Computed values

We ran OFR2 on Ti₆Al₂As (titanium aluminum arsenide) (No. 189) (on the lattice of Ti6Ga2As) and found that its near-Fermi-level density of states (DOS, window half-width ≈ 0.2 eV) is 0.830 states/eV per atom.
When Pt₇Au intermetallic (No. 225) is calculated with DFT (r2SCAN) (remark: without LO-TO splitting), the ω_max(Γ) is 194 cm-1.
We ran HSE12s on ordered ZnSn₀.₇₅Ge₀.₂₅N₂ (No. 1) (at 15 GPa) and found that its volume is 11.8 Å^3/atom.
When Nb4Cr (I4/m) is calculated with PET-OMat-S (machine-learned potential) (remark: without LO-TO splitting), the ω_max(Γ) is 226 cm-1.